intermetallic Ca3MgIn2 (space group P4/mmm); r2SCAN; real part of the dielectric constant at a wavelength of 633 nm -6.3; imaginary part of the dielectric constant at a wavelength of 633 nm 13
intermetallic YPd4Cu3 (space group P4/mmm); r2SCAN; DOS(EF) 0.31 per eV per atom